Within PBEsol, Ta replacing Mo (Ta_Mo) in monoclinic double perovskite Sr2CaMoO6 (1 out of 4) is found to have a net spin moment of the cell of 1 μB and a largest spin moment on one atom of 0.142 μB. Within r²SCAN, Ba replacing Cs (Ba_Cs) (site 2 of 2) in Cs3As2Cl9 in P-3m1, No. 164 (1 out of 6) is found to have a net spin moment of the cell of 1 μB and a largest spin moment on one atom of 0.402 μB. Within PBEsol, Zn substituting for Ga (next to 2 As and 2 Bi) in Ga4As3Bi in C2 (1 in 24) (remark: doubtful) is found to have a net spin moment of the cell of 0.208 μB and a largest spin moment on one atom of 0.022 μB. Within SCAN+rVV10, the neutral O vacancy (V_O) (4-fold site) in CaTiO3 in Imma, No. 74 (simulation box of 40 atoms) (remark: doubtful: the moment doesn't fit the electron count, so bands are partly filled on this k-mesh) is found to have a net spin moment of the cell of 1.699 μB and a largest spin moment on one atom of 0.261 μB. A neutral Pt vacancy (site 1 of 5) in VMoPt14 in P4/mmm (32-atom cell) was studied in HISS (remark: doubtful), where its net spin moment of the cell equals 2.734 μB. Within PBEsol+SOC, Fe replacing Sn (Fe_Sn) in ilmenite ZnSnO3 (1 out of 8) (remark: doubtful: the run may have ended in a false, metastable or unconverged electronic or spin state) is found to have a net spin moment of the cell of 2.003 μB, a largest spin moment on one atom of 1.742 μB and a largest orbital moment on one atom, in size of 0.332 μB. Ru replacing Rh (Ru_Rh) in InRhF6 in R-3, No. 148 (1 out of 4) was studied in mBJ, where its net spin moment of the cell equals 1 μB and its largest spin moment on one atom equals 0.904 μB. Se replacing Sc (Se_Sc) in wolframite-type ScTaO4 in P2/c, No. 13 (1 out of 4) was studied in r2SCAN+D3(BJ), where its net spin moment of the cell equals 1 μB. Within PBEsol, Ni replacing Cu (Ni_Cu) (site 1 of 2) in BeCu2SnSe4 in I-4, No. 82 (1 out of 8) is found to have a net spin moment of the cell of 1.071 μB and a largest spin moment on one atom of 0.628 μB. S replacing I (S_I) (site 3 of 6) in MgI2 in P3m1, No. 156 (1 out of 24) was studied in r2SCAN+D4, where its net spin moment of the cell equals 1 μB and its largest spin moment on one atom equals 0.582 μB. Substitutional Mo (Mo_Se) in trigonal Se in P3121, No. 152 (5.56% Mo doping) was studied in LDA, where its net spin moment of the cell equals 0.001 μB and its largest spin moment on one atom equals 0.000 μB. Mn replacing Cu (Mn_Cu) (site 1 of 2) in Cu3V2O8 in P21/c, No. 14 (1 out of 6) was studied in r²SCAN (remark: not the ground state), where its net spin moment of the cell equals 8 μB and its largest spin moment on one atom equals 3.395 μB.